DFT results

## Hf3SnS8 in P2
r2SCAN meta-GGA results
conduction-band effective mass: 0.61 m_e

## GaAlNSb in Cc
TM results
conduction-band effective mass: 0.10 m_e